First-principles data

Ag at the Rh(111)/α-Al₂O₃(0001) coincidence interface with Al-terminated α-Al₂O₃, one solute atom per 0.75 nm², matched at 3:1 surface cells, rotated by 30°, Al2O3 strained by -2.2% and -2.2% by RPBE (remark: the same calculation in r2SCAN missed its lab check; an idealized interface, with no sites tried inside the Al2O3; the cell's two interfaces act on each other across the thin layer) → ΔW_sep per solute atom (Rice-Wang), solute on the Rh fracture surface, negative for embrittlement -0.64 eV
zirconium at the coincidence-lattice interface between Mo(110) and the Si-terminated (111) face of cubic 3C-SiC, one solute atom per 0.84 nm², matched at 6:5 surface cells, rotated by 19.5°, SiC strained by 2.3% and 0.2% by RPBE (remark: the same calculation in r2SCAN missed its lab check; an idealized interface, with no sites tried inside the SiC; includes a transfer of charge that parted faces wouldn't have) → Δ(2γ_int) per solute atom in the Rice-Wang model, solute on the SiC fracture surface (negative = embrittling) 0.62 eV
Ti_Sc substitutional defect at the coincidence-site interface of Al₃Sc(111) and N-terminated WC-structured TaN(0001), one solute atom per 0.87 nm², matched at 1:4 surface cells, rotated by 0°, TaN strained by -1.6% and -1.6% by RPBE (remark: the same calculation in r2SCAN missed its lab check; an idealized interface, with no sites tried inside the TaN; the conductor would break within itself first; the fracture surfaces are metastable) → Δ(2γ_int) per solute atom in the Rice-Wang model, solute on the Al₃Sc fracture surface (negative = embrittling) -0.22 eV
Sb substituting for Si at the coincidence interface of Pnma NiSi(010) with Ta-terminated WC-type TaN(0001), one solute atom per 1.42 nm², matched at 5:19 surface cells, rotated by 7.4°, TaN strained by 3.5% and -3% by RPBE (remark: the same calculation in r2SCAN missed its lab check; an idealized interface, with no sites tried inside the TaN; the conductor would break within itself first) → Δ(2γ_int) per solute atom in the Rice-Wang model, solute on the NiSi fracture surface (negative = embrittling) -1.58 eV
Al substituting for Co at the coincidence interface of B20 CoSi(001) with Ti-terminated TiN(111), one solute atom per 1.15 nm², matched at 6:15 surface cells, rotated by 0°, TiN strained by 1.5% and -2.4% by RPBE (remark: the same calculation in r2SCAN missed its lab check; an idealized interface, with no sites tried inside the TiN; the interface was relaxed in a higher electronic state; the conductor would break within itself first) → Δ(2γ_int) per solute atom in the Rice-Wang model, solute on the CoSi fracture surface (negative = embrittling) 0.00 eV
Cu_Al substitutional defect at the coincidence-site interface of RuAl(110) and Ta-terminated WC-structured TaN(0001), one solute atom per 1.51 nm², matched at 6:10 surface cells, rotated by 24.7°, TaN strained by 1.6% and -0.5% by r2SCAN (remark: this method missed its lab check; an idealized interface, with no sites tried inside the TaN; the host has moments that may be an artifact; its electronic state is unsure; may not be fully relaxed; the conductor would break within itself first) → Δ(2γ_int) per solute atom in the Rice-Wang model, solute on the RuAl fracture surface (negative = embrittling) 0.20 eV, ΔW_sep (solute on the RuAl fracture surface) 0.02 J m⁻²
Sn-doped coincidence interface between Ru(0001) and Ti(0001), one solute atom per 1.01 nm², matched at 16:13 surface cells, rotated by 13.9°, Ti strained by 2.2% and 2.2% by RPBE (remark: the same calculation in r2SCAN missed its lab check; an idealized interface, with no sites tried inside the Ti; the conductor would break within itself first) → ΔW_sep per solute atom (Rice-Wang), solute on the Ru fracture surface, negative for embrittlement -1.79 eV
cobalt substituting for copper at the coincidence interface between Al-terminated θ-CuAl₂(001) and Ta-terminated WC-type TaN(0001), one solute atom per 1.08 nm², matched at 3:15 surface cells, rotated by 15°, TaN strained by 0.1% and -3.7% by r2SCAN (remark: this method missed its lab check; an idealized interface, with no sites tried inside the TaN; the host has moments that may be an artifact; the conductor would break within itself first; the fracture surfaces are metastable) → Δ(2γ_int) per solute atom in the Rice-Wang model, solute on the CuAl₂ fracture surface (negative = embrittling) 0.16 eV, ΔW_sep (solute on the CuAl₂ fracture surface) 0.02 J m⁻²